Calculated properties

Sr₈LuHf₇N₁₆ (space group C2/m) | r²SCANh | calculated band gap: 0.0 eV
wurtzite GaN (space group P6₃mc) | DFT (r2SCAN) | electronic permittivity by r2SCAN: 5.42; vs experiment: electronic permittivity = 5.35